DFT results

We ran PBE on tetragonal ZnLa₂O₄ [I4/mmm] (+1.12% shear strain between [110] and [001]) and found that its calculated band gap is 0.45 eV.
We ran PBEsol on monoclinic Sc₃Al₂BN₆ [C2/m] and found that its lowest q = 0 optical phonon frequency ν_opt (minus sign if imaginary) is -682.8 1/cm.
When monoclinic In₁₀P₈SbAs [Pm] is calculated with LDA, the calculated band gap is 0.00 eV.
We ran PBE+D3(BJ) on trigonal WMoSe₂S₂ [P3m1] and found that its formation energy per atom is -0.80 eV/atom.
We ran PBEsol on rhombohedral Tl₃SbS₃ [R3m] (+1.5% uniaxial strain along [11-20]) (remark: doubtful) and found that its ε∞ (isotropic average) is 11.47 and its orientationally averaged refractive index in the long-wavelength limit is 3.386.
When tetragonal Ba₂BiTaO₆ [P4/mmm] (on the lattice of Pb2BiTaO6) is calculated with r²SCAN, the mean nearest-neighbour (NN) spacing is 2.231 Å and the mean distance between the barium site and the 12 closest atoms is 3.002 Å.
We ran PBE+D3(BJ) on HgPbTe2 [P4/mmm] (remark: doubtful: it includes the strain energy of another functional's geometry) and found that its formation energy per atom is -0.18 eV/atom.
When trigonal CdZn₃S₂Se₂ [P3m1] is calculated with HSE06@PBE, the calculated band gap is 1.73 eV.
When trigonal Sn₂GeTe₃ [P3̄m1] (+2% biaxial strain in the (0001) plane) is calculated with MS2, the volume is 29.5 A^3/atom.
We ran PET-OMAD-S (machine-learned potential) on orthorhombic HfTi₇N₄ [Imm2] and found that its lowest q = 0 optical phonon frequency ν_opt (minus sign if imaginary) is -179.4 1/cm.
We ran PBE+D3(BJ) on tetragonal Sn₃MgO₄ [P4mm] and found that its orientationally averaged effective hole mass (harmonic average) is 1.110 m_0.
We ran PBE on orthorhombic Ag₂Au₂TeSe [Amm2] and found that its volume is 26.2 A^3/atom.
We ran SevenNet-0 (machine-learned potential) on rhombohedral BiRuLa₂O₆ [R3] and found that its bulk modulus B0 is 89 GPa.
When trigonal In₃GaSe₄ [P3m1] is calculated with PBE+D3(BJ), the lowest q = 0 optical phonon frequency ν_opt (minus sign if imaginary) is 17.43 1/cm.
We ran EAM (force field) on rhombohedral PtNi₄ [R3̄m] and found that its volume is 11.6 A^3/atom.
When CuZnO2 [P3m1] is calculated with PBE, the formation energy per atom is -0.90 eV/atom.